Calculated properties

| crystal | space group | case | functional | remark | isotropic hyperfine parameter a for zirconium-91 [MHz] |
|---|---|---|---|---|---|
| monoclinic ZrO₂ | - | hafnium–gallium defect pair (Hf_Zr–Ga_Zr), charge 0, spin 1/2, about C1 symmetry, nucleus: Zr with 7 O at 2.05 to 2.29 Å, 2.29 Å from the atom with the most spin | DD-PBE0 on HSE06 geometries | a lower, rearranged state exists; the isotropic part is numerically unsure by about 3 MHz; the isotropic part lacks core polarization | 8.70 |
| ordered Hf₀.₅Zr₀.₅O₂ | #7 | vacancy–lanthanum defect pair (V_O–La_Hf), polar orthorhombic phase, Hf and Zr in alternate (001) planes, charge +2, spin 1/2, on the O site with 2 Hf and 1 Zr at a mean 2.11 Å, about C1 symmetry, nucleus: Zr with 7 O at 2.03 to 2.28 Å, 2.28 Å from the atom with the most spin | PBEsol on HSE06 geometries | the defect's images may have set the spin's place; the isotropic part is numerically unsure by about 3 MHz; the isotropic part lacks core polarization | 3.97 |